DFT results

[r2SCAN+U] Cu3Sc2(SeO3)6 (space group P21/c): formation enthalpy = -1.4 eV atom⁻¹
[DFT (r2SCAN)] W2Pd3Pt4 intermetallic (space group C2/m): formation enthalpy = -0.2 eV atom⁻¹
[DFT (r2SCAN)] BaSn2IF5 (space group Pmma): formation enthalpy = -2.7 eV atom⁻¹
[DFT (r2SCAN)] CrAlB (chromium aluminum boride) (space group Cmcm): formation enthalpy = -0.3 eV atom⁻¹
[DFT (r2SCAN)] MgPtO3 (magnesium platinum oxide) (space group Cmcm): formation enthalpy = -1.5 eV atom⁻¹
[DFT (r2SCAN)] Rh2Ga intermetallic (space group P63/mmc): formation enthalpy = -0.4 eV atom⁻¹
[r2SCAN+rVV10] KNaSrBr4 (potassium sodium strontium bromide) (space group Imma): formation enthalpy = -2.1 eV atom⁻¹
[r2SCAN+U] RbInNpCl6 (rubidium indium neptunium chloride) (space group P42nm): formation enthalpy = -1.9 eV atom⁻¹
[DFT (r2SCAN)] Hf2ZrCoCu2Al3 (space group Amm2): formation enthalpy = -0.5 eV atom⁻¹
[DFT (r2SCAN)] AcGaAlH (actinium gallium aluminum hydride) (space group P3m1): formation enthalpy = -0.6 eV atom⁻¹
[DFT (r2SCAN)] Hf2RhPt9 intermetallic (space group P4/mmm): formation enthalpy = -0.7 eV atom⁻¹
[r2SCAN+rVV10] C19H7BF10O (space group P-1): formation enthalpy = -0.6 eV atom⁻¹